| Compound | Space group | Case | Method | Remark | Density of states within about 0.4 eV of the Fermi level [states/eV per atom] |
|---|---|---|---|---|---|
| tetragonal ScAu4Zn3 | P4/mmm, tetragonal | neutral Sc antisite on the Au site (ScAu), 32-atom simulation cell | r²SCAN+SOC | - | 0.367 |
| MAX-phase V2GaC | - | As atom occupying a Ga lattice site (As_{Ga}), sublattice concentration 1/8 | LDA | - | 0.614 |
| monoclinic TiMo3S7Se | Pm, monoclinic | neutral vacant S site (VS) (site 7 of 7), 24-atom simulation cell | r²SCAN | - | 0.365 |
| LuLaO2 | R-3m | neutral H interstitial, 28-atom cell | LDA | - | 0.276 |
| MgAlScCd | I4/mmm | - | PBEsol | - | 0.451 |
| trigonal AuAg2In | P-3m1, trigonal | neutral vacant Au site (VAu), 36-atom simulation cell | PBEsol | doubtful | 0.288 |
| Ba2Zn4AlSn3 | C222 | Ni substituting for Zn (site 2 of 3), 1 in 12 | r²SCAN | - | 0.344 |
| cubic VNi3Se4 | P-43m, cubic | neutral interstitial N (N_{i}), 32-atom simulation cell | PBEsol | - | 0.742 |